We ran r2SCAN on NaPS3 (C2221) and found that its theoretical density is 2.08 g cm⁻³, its energy above the lowest-energy combination of other phases is 10 meV atom⁻¹ and its atomization energy per atom is 3.35 eV/atom.
When Rb3Au7 (Cmmm) is calculated with HSEsol, the magnetic moment is 0.00 μB per atom.
We ran r2SCAN+rVV10 on OsTh (P6₃/mmc, hexagonal) and found that its theoretical density is 14.74 g cm⁻³, its atomization energy per atom is 7.30 eV/atom and its DOS at the Fermi level is 0.482 per eV per atom.
We ran r2SCAN on CLiN (Pnma, orthorhombic) and found that its magnetic moment is 0.00 μB per atom.
We ran r2SCAN on NaBa4Sb3O12 (Im-3m) and found that its ΔHf is -2.37 eV/atom.
When BaPb2Cl6 (P31c) is calculated with HSE06, the calculated E_gap is 4.38 eV.
When HfNb₄PTi₂ (Cmcm, orthorhombic) is calculated with r2SCAN, the theoretical density is 8.09 g cm⁻³, the atomization energy per atom is 6.05 eV/atom and the DOS at the Fermi level is 0.98 per eV per atom.
We ran r2SCAN fit to orders on LiMnAs (F-43m) (transition: Néel) and found that its Curie-Weiss temperature from energy mapping is -1112 K and its magnon bandwidth from energy mapping is 56 meV.
When Co₂S₃ (R-3c, rhombohedral) is calculated with HSE06, the calculated E_gap is 0.74 eV.
When MoO₃Pr (Pnma, orthorhombic) is calculated with r2SCAN+U, the average volume per atom is 13.3 A^3/atom.
We ran r2SCAN on O₅Tl₄W (I4, tetragonal) and found that its magnetic moment is 0.00 μB per atom.
We ran HSE06 on Fe₄P₁₂Th (Im-3, cubic) and found that its calculated E_gap is 1.08 eV.
When Ba3BiO3Br3 (R3m) is calculated with HSEsol, the ΔHf is -2.34 eV/atom.
When K₂P₂Ti (I-42d, tetragonal) is calculated with r2SCAN, the electronic part of the relative permittivity at the r²SCAN level is 9.88.
We ran r2SCAN+rVV10 on BaCuO₆Si₂ (P4/mmm, tetragonal) and found that its largest site-resolved magnetic moment is 0.67 μ_B, its Js is 0.00 T and its energy of the lowest non-ferromagnetic order relative to the ferromagnetic state is -8 meV per magnetic atom.
When SbO2F (P21/c) is calculated with PBEsol, the average volume per atom is 13.4 A^3/atom.